Simulation summary

[r2SCAN] Sc2NbB6 (P6/mmm): nearest neighbours (B–B) = 1.79 Å, nearest neighbours (Nb–B) = 2.48 Å, nearest neighbours (Sc–B) = 2.49 Å